First-principles data

## Hf1 O8 Sn3 in Cmmm, at 1.5 GPa
SCAN results
effective mass of electrons: 0.22 mₑ

## La2 Lu1 O6 Y1 in P3m1
revPBE results
effective mass of electrons: 1.81 mₑ

## beta-TaNO
r2SCAN meta-GGA results
effective mass of electrons: 0.88 mₑ

## Cd1 Mo1 O6 Se1, 2D slab, +3% biaxial strain in its plane
rSCAN results
remark: doubtful
effective mass of electrons: 6.22 mₑ

## Ba1 Bi2 Hf1 O6 in R32
r2SCAN+rVV10 results
effective mass of electrons: 0.56 mₑ

## Ruddlesden-Popper Sr₂ZrO₄, -2.4% uniaxial strain along [001]
GLLB-SC results
remark: doubtful
effective mass of electrons: 0.62 mₑ

## GeSi5N8 in I-4, +2% biaxial strain in the (110) plane, other dimensions held
DFT (PBEsol) results
effective mass of electrons: 0.64 mₑ

## rocksalt LiCl, +2% biaxial strain in the (001) plane, other dimensions held
DFT (PBEsol) results
effective mass of electrons: 0.46 mₑ

## Hf2 K1 O6 Y1 in Amm2
DFT (PBEsol) results
remark: doubtful
effective mass of electrons: 1.09 mₑ

## Al1 As2 Ga2 P1 in I4̄m2
DFT (PBEsol) results
effective mass of electrons: 0.08 mₑ

## chalcopyrite AgAlTe₂, +2.25% biaxial strain in the (001) plane
DFT (PBE) results
effective mass of electrons: 0.10 mₑ

## GeHf2O6 in C222
DFT (PBE) results
effective mass of electrons: 0.64 mₑ

## Ge2SSe in Cc
rev-vdW-DF2 results
effective mass of electrons: 0.25 mₑ

## ordered In₀.₅Ga₀.₅Se, 2D slab
r2SCAN meta-GGA results
effective mass of electrons: 0.17 mₑ

## wurtzite AlN in P6₃mc
DFT (PBEsol) results
effective mass of electrons: 0.30 mₑ

## ordered GeS₀.₂₅Se₀.₅Te₀.₂₅ in Pm, +4.5% uniaxial strain along [001], other dimensions held
rev-vdW-DF2 results
effective mass of electrons: 0.29 mₑ

## Al1 Ga1 In1 P3 in Pmm2
DFT (PBEsol) results
effective mass of electrons: 0.25 mₑ

## ordered Sc₀.₂₅Al₀.₇₅BN₂ in Pm
r2SCAN meta-GGA results
remark: doubtful
effective mass of electrons: 1.20 mₑ

## O3 Sn1 Zr1 in P4mm
DFT (PBEsol) results
effective mass of electrons: 0.33 mₑ

## Ge1 O6 Si2 in C2, -1.6% uniaxial strain along [001]
DFT (PBEsol) results
effective mass of electrons: 0.52 mₑ

## S2 Sn1 Zn1, 2D slab
DFT (PBEsol) results
effective mass of electrons: 0.51 mₑ

## ordered Mg₀.₁₂₅Cd₀.₁₂₅Zn₀.₇₅O in Cm, +1% biaxial strain in the (001) plane, other dimensions held
DFT (PBEsol) results
effective mass of electrons: 0.14 mₑ

## O4 Si1 Ti1 in I4₁md
DFT (PBEsol) results
effective mass of electrons: 1.79 mₑ

## Y4Sc2InGaN8 in Cm, -1.2% biaxial strain in the (001) plane
DFT (PBEsol) results
effective mass of electrons: 0.29 mₑ

## C2 Si1 Ti1 in P3m1
WC results
effective mass of electrons: 0.90 mₑ

## HfZrSnGeO8 in Pm, -1.5% uniaxial strain along [001]
DFT (PBEsol) results
effective mass of electrons: 0.38 mₑ

## ordered Sn₀.₅Si₀.₅O₂ in Pmma, at 6 GPa
GLLB-SC results
effective mass of electrons: 0.66 mₑ

## ordered Bi₂S₁.₅Te₁.₅ in R3m, +1% biaxial strain in the (0001) plane, other dimensions held
PBE+D3(BJ) results
effective mass of electrons: 0.25 mₑ

## ordered In₀.₂₅Ga₀.₇₅Se₀.₇₅S₀.₂₅ in P3m1, +1.2% biaxial strain in the (0001) plane
PBE+D3(BJ) results
effective mass of electrons: 0.10 mₑ

## Al1 B1 N2 in Pmm2
TPSS results
effective mass of electrons: 0.47 mₑ

## Ruddlesden–Popper KLaTiO₄
DFT-LDA results
effective mass of electrons: 0.78 mₑ

## ordered W₀.₅Mo₀.₅Te₂ in P6̄m2
rVV10 results
effective mass of electrons: 0.50 mₑ